ZnIrHf2 in P4/mmm
functional: r2SCAN meta-GGA
electronic density of states at the Fermi level N(E_F): 0.49 per eV per atom

Sc4AsSe2 in Cmcm
functional: r2SCAN meta-GGA
electronic density of states at the Fermi level N(E_F): 0.67 per eV per atom

In3IrLa in Pnma
functional: r2SCAN meta-GGA
electronic density of states at the Fermi level N(E_F): 0.38 per eV per atom

IrMnV2 in F-43m
functional: r2SCAN meta-GGA
electronic density of states at the Fermi level N(E_F): 0.095 per eV per atom

In9Pt4La11 in Cmmm
functional: r2SCAN meta-GGA
electronic density of states at the Fermi level N(E_F): 0.61 per eV per atom

Ag5S in Cmmm
functional: r2SCAN meta-GGA
electronic density of states at the Fermi level N(E_F): 0.20 per eV per atom

Pt2CoTi3 in P4/mmm
functional: r2SCAN meta-GGA
electronic density of states at the Fermi level N(E_F): 0.84 per eV per atom

W3CrB3 in Cmcm
functional: r2SCAN meta-GGA
electronic density of states at the Fermi level N(E_F): 0.37 per eV per atom

Ag4PdLa5 in P4/mmm
functional: r2SCAN meta-GGA
electronic density of states at the Fermi level N(E_F): 0.89 per eV per atom

Pt2Ni5Fe in I4/mmm
functional: r2SCAN meta-GGA
electronic density of states at the Fermi level N(E_F): 0.80 per eV per atom

Np2KCl8 in P-1
functional: r2SCAN+U
electronic density of states at the Fermi level N(E_F): 0.42 per eV per atom

Au2NiFe in P4mm
functional: r2SCAN meta-GGA
electronic density of states at the Fermi level N(E_F): 0.44 per eV per atom

GaIr2LaGe in P4/nmm
functional: r2SCAN meta-GGA
electronic density of states at the Fermi level N(E_F): 0.58 per eV per atom

Ga2MnTa6 in P-62m
functional: r2SCAN meta-GGA
electronic density of states at the Fermi level N(E_F): 0.51 per eV per atom

NaPu4Br10 in I4/m
functional: r2SCAN+U
electronic density of states at the Fermi level N(E_F): 0.88 per eV per atom

Al2InZn2 in I4/mmm
functional: r2SCAN meta-GGA
electronic density of states at the Fermi level N(E_F): 0.23 per eV per atom

antiperovskite SnFe3C
functional: r2SCAN meta-GGA
electronic density of states at the Fermi level N(E_F): 0.42 per eV per atom

Rh6Mg5P in Immm
functional: r2SCAN meta-GGA
electronic density of states at the Fermi level N(E_F): 0.30 per eV per atom

ZrV2Ga4 in I4/mmm
functional: r2SCAN meta-GGA
electronic density of states at the Fermi level N(E_F): 0.17 per eV per atom

Pd7ScTe2 in I4/mmm
functional: r2SCAN meta-GGA
electronic density of states at the Fermi level N(E_F): 0.51 per eV per atom

PdCrV in P4/nmm
functional: r2SCAN meta-GGA
electronic density of states at the Fermi level N(E_F): 0.50 per eV per atom

TaRu2 in Cmmm
functional: r2SCAN meta-GGA
electronic density of states at the Fermi level N(E_F): 0.95 per eV per atom

SnGa3Pt4La2 in P-4m2
functional: r2SCAN meta-GGA
electronic density of states at the Fermi level N(E_F): 0.49 per eV per atom

In3CuPd2 in P4/mmm
functional: r2SCAN meta-GGA
electronic density of states at the Fermi level N(E_F): 0.31 per eV per atom

Zr2Zn15Al2 in R-3m
functional: r2SCAN meta-GGA
electronic density of states at the Fermi level N(E_F): 0.26 per eV per atom

Pt2SnBi2 in P21/m
functional: r2SCAN+rVV10
electronic density of states at the Fermi level N(E_F): 0.38 per eV per atom

In3Ni2Ba2 in C2/m
functional: r2SCAN meta-GGA
electronic density of states at the Fermi level N(E_F): 0.60 per eV per atom

TlNa3F7 in Cm
functional: r2SCAN meta-GGA
electronic density of states at the Fermi level N(E_F): 0.067 per eV per atom

Ni3AuN in Pm-3m
functional: r2SCAN meta-GGA
electronic density of states at the Fermi level N(E_F): 0.77 per eV per atom

La6Mg23Se in Fm-3m
functional: r2SCAN meta-GGA
electronic density of states at the Fermi level N(E_F): 0.67 per eV per atom

TaW5Mo3 in P-1
functional: r2SCAN meta-GGA
electronic density of states at the Fermi level N(E_F): 0.37 per eV per atom

L12 Al3Li
functional: r2SCAN meta-GGA
electronic density of states at the Fermi level N(E_F): 0.30 per eV per atom